First-principles data

CdMg2HgSTe3 (Pmm2) was studied in DFT (PBEsol) (remark: doubtful: it includes the strain energy of another functional's geometry), where its alloy formation enthalpy from the Pmm2 parent compounds CdHg₃STe₃ and CdMg₃STe₃ equals 21.16 meV/atom.